Computed values

CaAgSb (calcium silver antimonide) [F-43m, no. 216] by M05-2X => computed band gap 2.66 eV
Al1 B1 N2 [Cm, no. 8], -0.75% isotropic strain within the (001) plane by rev-vdW-DF2 => computed band gap 2.95 eV